Calculated properties

We ran GGA-PBEsol on Hg2SSe (P63mc) and found that its polycrystalline shear modulus in the Voigt-Reuss-Hill approximation is 14.63 GPa, its aggregate Young's modulus Y (VRH) is 40.30 GPa, its C11 is 75.45 GPa, its C12 is 47.83 GPa, its C13 is 39.92 GPa and its C33 is 88.25 GPa.